- α-magnesium pyrovanadate (P2_1/c), antisite vanadium on the Mg sublattice, Wyckoff position 4e at (0.15, 0.12, 0.46): r²SCAN with HSE06 band edges number of unpaired electrons per defect of charge +3 0.00, number of unpaired electrons per defect of charge +2 1, number of unpaired electrons per defect of charge +1 2, number of unpaired electrons per defect of charge 0 3, number of unpaired electrons per defect of charge -2 3
- wurtz-stannite Ag2CdGeS4, Cr at the Ge position: r²SCAN with HSE06 band edges number of unpaired electrons per defect of charge +1 1, number of unpaired electrons per defect of charge 0 2, number of unpaired electrons per defect of charge -1 3